## amorphous 1:4:1 indium-gallium-zinc oxide, Ga atom (bonded to 5 O; 3.99 Å from the defect) at interstitial H (charge -1; as a hydroxyl; nearest metals Ga at 2.6 Å, In at 2.7 Å, In at 2.8 Å, In at 2.9 Å and Zn at 2.9 Å)
r2SCAN results
remark: such values missed their lab check; a learned potential made the glass; metals trap two of the electrons, and in HSE06 such forms are almost never as stable as charge +1; includes a lasting rearrangement of the glass
quadrupole coupling C_Q of ⁷¹Ga: -20.3 MHz
field-gradient asymmetry η: 0.23

## amorphous 1:3:2 indium-gallium-zinc oxide, Ga atom (bonded to 4 O; 3.00 Å from the defect) at interstitial H (charge +1; as a hydroxyl; nearest metals Ga at 2.4 Å, In at 2.7 Å, In at 2.7 Å, Ga at 3.0 Å and Zn at 3.3 Å)
HSE06 on r²SCAN geometries results
remark: such values missed their lab check; a learned potential made the glass
quadrupole coupling C_Q of ⁷¹Ga: -7.6 MHz

## non-crystalline In-Ga oxide of metal composition In:Ga = 1:1, Ga atom (bonded to 5 O at 1.85 to 2.34 Å), quenched structure 2, no defects
LAK on r²SCAN geometries results
remark: such values missed their lab check; a learned potential made the glass
quadrupole coupling C_Q of ⁷¹Ga: 13.7 MHz

## non-crystalline Ga-Zn oxide of metal composition Ga:Zn = 1:1, Ga atom (with a share of the trapped electrons; neighbours O at 1.82, 1.92 and 1.96 Å; nearest metal Zn at 2.43 Å; 1.38 Å from the defect) at an O vacancy (charge 0; the missing O was bonded to 2 Ga and 1 Zn; nearest metals Ga at 1.4 Å, Zn at 1.8 Å, Ga at 2.1 Å, Ga at 3.3 Å and Zn at 3.3 Å)
HSE06 on r²SCAN geometries results
remark: such values missed their lab check; a learned potential made the glass
quadrupole coupling C_Q of ⁷¹Ga: -24.0 MHz
field-gradient asymmetry η: 0.49

## a-InGaZnO$_{4}$ (low density, 5.24 g/cc), Ga atom (neighbours O at 1.84, 1.84 and 1.84 Å; H at 1.65 Å; nearest metal Zn at 2.87 Å; 1.65 Å from the defect) at an O vacancy holding one H (charge -1; as H on metal; the missing O was bonded to 1 In, 1 Ga and 1 Zn; nearest metals Ga at 1.8 Å, Zn at 2.1 Å, In at 2.3 Å, Zn at 2.9 Å and Zn at 3.2 Å)
r2SCAN results
remark: such values missed their lab check; a learned potential made the glass; it may ionize in a larger cell; metals trap two of the electrons, and in HSE06 such forms are almost never as stable as charge +1
quadrupole coupling C_Q of ⁷¹Ga: 22.7 MHz
field-gradient asymmetry η: 0.41

## amorphous 1:3:6 indium-gallium-zinc oxide, Ga atom (bonded to 5 O; 2.38 Å from the defect) at interstitial H (charge +1; as a hydroxyl; nearest metals Zn at 2.4 Å, Ga at 2.4 Å, Ga at 2.5 Å, Ga at 2.5 Å and Zn at 2.6 Å)
HSE06 on r²SCAN geometries results
remark: such values missed their lab check; a learned potential made the glass; includes a lasting rearrangement of the glass; the sign means little, as η is near 1
quadrupole coupling C_Q of ⁷¹Ga: -17.0 MHz

## Ga$_{2}$O$_{3}$ with an amorphous structure, Ga atom (with a share of the trapped electrons; neighbours O at 1.88, 1.96, 1.97 and 2.18 Å; nearest metal Ga at 2.41 Å; 3.43 Å from the defect) at interstitial H (charge -1; as a hydroxyl; nearest metals Ga at 2.2 Å, Ga at 2.7 Å, Ga at 3.0 Å, Ga at 3.2 Å and Ga at 3.3 Å)
r2SCAN results
remark: such values missed their lab check; a learned potential made the glass; metals trap two of the electrons, and in HSE06 such forms are almost never as stable as charge +1; includes a lasting rearrangement of the glass
quadrupole coupling C_Q of ⁷¹Ga: -26.4 MHz
field-gradient asymmetry η: 0.40

## non-crystalline In-Ga oxide of metal composition In:Ga = 3:1, Ga atom (with a share of the trapped electrons; neighbours O at 1.87, 1.87 and 1.90 Å; nearest metal Ga at 2.58 Å; 1.6 Å from the defect) at an O vacancy (charge 0; the missing O was bonded to 1 In and 2 Ga; nearest metals Ga at 1.6 Å, Ga at 1.9 Å, In at 2.0 Å, Ga at 3.2 Å and In at 3.2 Å)
HSE06 on r²SCAN geometries results
remark: such values missed their lab check; a learned potential made the glass
quadrupole coupling C_Q of ⁷¹Ga: -13.5 MHz
field-gradient asymmetry η: 0.68